Simulation summary

formula & symmetry & case & theory & remark & result & expt. \\
\hline
cubic GaN(110) & - & t$_{film}$ = 11.3 Å & HSE06@PBE & - & theoretical electronic band gap 2.8 eV & bulk GaN (zincblende, F-43m): band gap 3.23 eV (direct, modulated photoreflectance) \\
ZnMgSe$_2$ & P3m1, No. 156 & - & DFT (LDA) & - & volume 23 Å3/atom & - \\
TiZrN$_2$(110) & P4/mmm, No. 123 & t$_{film}$ = 6.6 Å & DFT-PBE & doubtful: it includes the strain energy of another functional's geometry & specific surface energy 1.2 J m-2 & - \\
ZnHg$_2$Cd$_2$S$_5$ & Imm2, No. 44 & - & PET-OMat-S (machine-learned potential) & - & min. optical phonon freq. at Γ (imag. as negative) 24.41 cm-1 & - \\
Hf2SSe3 & Pm & sheet, 1 layer & DFT (LDA) & - & electron affinity (EA) 5.3 eV & - \\
AlGa$_3$O$_6$ & Cm, No. 8 & neutral $\mathrm{V_{O}}$ (site 5 of 6), relative to the pure elements, supercell of 30 atoms & MACE-MPA-0 (machine-learned potential) & - & formation energy E$_f$ 4.7 eV & - \\
ZrHf$_3$N$_4$ & Imm2, No. 44 & - & SevenNet-0 (machine-learned potential) & - & K$_0$ 266 GPa & - \\
HfZrC2 & P4/mmm & (110) surface, 9.4 Å film & DFT-PBEsol & doubtful: it includes the strain energy of another functional's geometry & specific surface energy 1.9 J m-2 & - \\
BiRuY(110) & F$\bar{4}$3m, No. 216 & t$_{film}$ = 11.8 Å & DFT-PBE & - & work function Φ 3.5 eV & - \\
Ge2TeSe & - & sheet & PW91 & - & electron affinity (EA) 3.4 eV & - \\
CuAgF$_4$ & P2$_1$/c, No. 14 & 2D sheet, 2L & PBE+D3(BJ) & - & average distance from each atom to its closest neighbor 1.906 angstrom; vertical distance between the top and bottom atoms 4.519 angstrom; average interlayer distance d 3.066 angstrom & - \\
LaFeSi & P4/nmm & neutral Fe vacancy, 24-atom cell & DFT-PBE & - & mean outward relaxation of the nearest neighbours around the defect -0.100 angstrom; max. displacement of host atoms 0.133 angstrom & - \\